First-principles data

1. BeCdSe₂ (Pna2₁): r²SCAN with HSE06 band edges p type limit above valence band -0.38 eV, n type limit below conduction band 0.22 eV
2. PbUO₈Se₂ (Pmc2₁): r²SCAN with HSE06 band edges (remark: only lower bounds) p type limit above valence band 1.20 eV
3. MgAgSb (I-4c2): r²SCAN with HSE06 band edges p type limit above valence band -0.26 eV, n type limit below conduction band 0.11 eV
4. rhombohedral barium titanate: r²SCAN with HSE06 band edges (remark: only lower bounds) p type limit above valence band 1.06 eV, n type limit below conduction band -0.58 eV
5. BeLiN (P2₁/c): r²SCAN with HSE06 band edges p type limit above valence band 0.69 eV, n type limit below conduction band -0.11 eV
6. ordered Mg₀.₂₅Cd₀.₇₅S (P-43m): r²SCAN+rVV10 with HSE06 band edges p type limit above valence band 0.17 eV, n type limit below conduction band -0.59 eV
7. ordered Cd₀.₅Zn₀.₅GeP₂ (I-4): r²SCAN with HSE06 band edges p type limit above valence band 0.15 eV, n type limit below conduction band 0.24 eV
8. Au₂Se₃O₁₀ (Cmc2₁): r²SCAN+rVV10 with HSE06 band edges p type limit above valence band 0.56 eV, n type limit below conduction band -1.17 eV
9. antiferrodistortive strontium titanate: r²SCAN with HSE06 band edges (remark: By its imaginary polar vibration the perfect crystal would distort at 0 K, and these numbers are for the undistorted form) p type limit above valence band 1.07 eV, n type limit below conduction band -1.17 eV
10. WZnN₂ (P6₃/mmc): r²SCAN with HSE06 band edges p type limit above valence band -1.04 eV, n type limit below conduction band 1.18 eV
11. BaSnF₆ (barium hexafluorostannate) (R-3): r²SCAN with HSE06 band edges (remark: only lower bounds) p type limit above valence band 0.62 eV, n type limit below conduction band 0.88 eV
12. MgS (magnesium sulfide) (R3m): r²SCAN with HSE06 band edges p type limit above valence band 0.47 eV, n type limit below conduction band -0.55 eV
13. Cs2Rb3Br5 (C2/m): r²SCAN+rVV10 with HSE06 band edges (remark: only lower bounds) p type limit above valence band 0.85 eV
14. AlZnSbTe (R3m): r²SCAN+rVV10 with HSE06 band edges p type limit above valence band 0.03 eV, n type limit below conduction band 0.78 eV
15. CaGa2S4 (Fddd): r²SCAN with HSE06 band edges p type limit above valence band 0.21 eV, n type limit below conduction band 1.07 eV
16. CaAl2Si2-type Mg₂BaAs₂ (P-3m1): r²SCAN+rVV10 with HSE06 band edges p type limit above valence band -0.05 eV, n type limit below conduction band -0.70 eV
17. In₆PtGe₂O₉ (Fm-3m): r²SCAN with HSE06 band edges p type limit above valence band 0.78 eV, n type limit below conduction band -0.09 eV
18. Cs5BiMo4O16 (C2/c): r²SCAN with HSE06 band edges p type limit above valence band 1.63 eV, n type limit below conduction band 1.48 eV
19. Mg₆SeS₅ (C2/m): r²SCAN with HSE06 band edges p type limit above valence band 0.21 eV, n type limit below conduction band 0.08 eV
20. In₂TeSe₄ (I4/m): r²SCAN+rVV10 with HSE06 band edges p type limit above valence band 0.64 eV, n type limit below conduction band 0.38 eV
21. Ga₃Ru (P4₂/mnm): r²SCAN with HSE06 band edges p type limit above valence band -0.50 eV, n type limit below conduction band -0.58 eV
22. ilmenite-type zinc metatitanate: r²SCAN with HSE06 band edges p type limit above valence band 2.01 eV, n type limit below conduction band 0.74 eV
23. BaGeSi₃O₉ (P-6c2): r²SCAN with HSE06 band edges (remark: only lower bounds) p type limit above valence band 0.77 eV, n type limit below conduction band 1.01 eV
24. Bi₁₄O₃₆Se₅ (C2): r²SCAN with HSE06 band edges p type limit above valence band 1.81 eV
25. ordered Mg₀.₇₅Hg₀.₂₅S (Pmn2₁): r²SCAN with HSE06 band edges p type limit above valence band 0.54 eV, n type limit below conduction band 0.21 eV
26. MgZnS2 (P-4m2): r²SCAN with HSE06 band edges p type limit above valence band 0.17 eV, n type limit below conduction band 0.00 eV
27. Ga7AlP8 (F-43m): r²SCAN with HSE06 band edges p type limit above valence band -0.43 eV, n type limit below conduction band -0.16 eV
28. orthorhombic bismuth selenide: r²SCAN+rVV10 with HSE06 band edges p type limit above valence band 0.27 eV, n type limit below conduction band 0.08 eV
29. SrCa3O4 (Pm-3m): r²SCAN with HSE06 band edges (remark: only lower bounds) p type limit above valence band -0.01 eV, n type limit below conduction band 0.06 eV
30. PtSiSb (Pbca): r²SCAN with HSE06 band edges p type limit above valence band -0.60 eV, n type limit below conduction band -0.48 eV
31. InSbSe (Cm): r²SCAN+rVV10 with HSE06 band edges p type limit above valence band 0.19 eV, n type limit below conduction band -0.21 eV
32. zircon-type ScAsO4 (I41/amd): r²SCAN with HSE06 band edges p type limit above valence band 1.47 eV, n type limit below conduction band 1.12 eV